## F(ads) on the Sc-terminated (010) face of ScSi, axes c < a < b, the most weakly bound atom of an adsorbed layer of 5.2 F atoms/nm² (3 per cell), with the others left on the surface, most stable site
rev-vdW-DF2 results
signed vertical distance of F above the clean slab's top atoms: 2.18 Å
nearest-neighbor F–Sc distance: 1.86 Å
r(F···F) to the closest other F in the layer: 3.91 Å
partial charge on F from Bader analysis: -0.69 e

## subsurface interstitial F under the Si-terminated IrSi(011) surface, axes b < a < c, 1.3 F atoms/nm², most stable site up to 2.15 Å deep
rev-vdW-DF2 results
remark: a host atom moved far off its site
signed vertical distance of F above the clean slab's top atoms: -2.08 Å
nearest-neighbor F–Si distance: 1.76 Å
partial charge on F from Bader analysis: -0.83 e

## the transition state for diffusion of F into the stepped Mo(321) surface, the most weakly bound atom of an adsorbed layer of 10.8 F atoms/nm² (6 per cell), with the others left on the surface, between its most stable site up to 2.15 Å deep and that 2.15 to 4.3 Å deep
rev-vdW-DF2 results
signed vertical distance of F above the clean slab's top atoms: -3.41 Å
nearest-neighbor F–Mo distance: 1.97 Å
r(F···F) to the closest other F in the layer: 4.04 Å
partial charge on F from Bader analysis: -0.82 e

## atomic F on the Mo/Si-terminated tetragonal MoSi2(110) surface, 1.9 F atoms/nm², most stable site
rev-vdW-DF2 results
signed vertical distance of F above the clean slab's top atoms: 2.02 Å
nearest-neighbor F–Mo distance: 1.95 Å
partial charge on F from Bader analysis: -0.65 e